DFT results

r2SCAN meta-GGA gives Mn6Nb2SnTi3 (P-3m1, no. 164) a total magnetic moment per atom of 0.00 μ_B/atom.
r2SCAN meta-GGA gives GeIrO3 (Pmma) (remark: the magnetic order is undecided) a total magnetic moment per atom of 0.00 μ_B/atom.